{"compound": "C interstitial at the (2 -3 5)/(-1 0 -1) asymmetric GB (104°) of NiSi (MnP structure)", "system": "site at rank 133 of 147 in descending stability according to a machine-learned interatomic potential, solute atoms per area 0.79 nm⁻²", "method": "DFT-PBEsol", "remark": "not checked against measurements; may depend on the cell's size", "energy change on segregation from the most stable site in bulk NiSi (negative for binding) [eV]": 0.32}